Calculated properties

DFT-r2SCAN predicts that tetragonal uranium oxide telluride (space group P4/nmm, No. 129) has an imaginary part of the interband dielectric function at 3 eV of 9.5 and an imaginary part of the interband dielectric function at 5 eV of 6.7.

r²SCAN+rVV10 gives Nd5Bi3 (space group P63/mcm) an imaginary part of the interband dielectric function at 0.5 eV of 25, an imaginary part of the interband dielectric function at 0.75 eV of 12, an imaginary part of the interband dielectric function at 1 eV of 11, an imaginary part of the interband dielectric function at 1.25 eV of 14, an imaginary part of the interband dielectric function at 1.5 eV of 17 and an imaginary part of the interband dielectric function at 2 eV of 12.

DFT-r2SCAN gives tetragonal FeNiPt$_{2}$ (space group P4/mmm, No. 123) an imaginary part of the interband dielectric function at 3 eV of 13 and an imaginary part of the interband dielectric function at 5 eV of 5.8.

DFT-r2SCAN gives orthorhombic Sc$_{2}$Ru$_{2}$Al (space group Immm, No. 71) an imaginary part of the interband dielectric function at 0.5 eV of 53, an imaginary part of the interband dielectric function at 0.75 eV of 40, an imaginary part of the interband dielectric function at 1 eV of 44, an imaginary part of the interband dielectric function at 1.25 eV of 35, an imaginary part of the interband dielectric function at 1.5 eV of 29 and an imaginary part of the interband dielectric function at 2 eV of 21.

DFT-r2SCAN gives cubic Sr$_{2}$Ca$_{6}$IrAu (space group Fm$\bar{3}$m, No. 225) an imaginary part of the interband dielectric function at 0.5 eV of 38, an imaginary part of the interband dielectric function at 0.75 eV of 43, an imaginary part of the interband dielectric function at 1 eV of 34, an imaginary part of the interband dielectric function at 1.25 eV of 17, an imaginary part of the interband dielectric function at 1.5 eV of 9.9 and an imaginary part of the interband dielectric function at 2 eV of 7.1.

DFT-r2SCAN predicts that ScPdZn (space group P-62m) has an imaginary part of the interband dielectric function at 3 eV of 9.4 and an imaginary part of the interband dielectric function at 5 eV of 8.4.

DFT-r2SCAN predicts that Hf3Se4 (space group C2/m) has an imaginary part of the interband dielectric function at 3 eV of 5.6 and an imaginary part of the interband dielectric function at 5 eV of 7.7.

DFT-r2SCAN predicts that orthorhombic Ru$_{5}$Rh (space group Amm2, No. 38) has an imaginary part of the interband dielectric function at 0.5 eV of 151, an imaginary part of the interband dielectric function at 0.75 eV of 71, an imaginary part of the interband dielectric function at 1 eV of 53, an imaginary part of the interband dielectric function at 1.25 eV of 45, an imaginary part of the interband dielectric function at 1.5 eV of 47 and an imaginary part of the interband dielectric function at 2 eV of 53.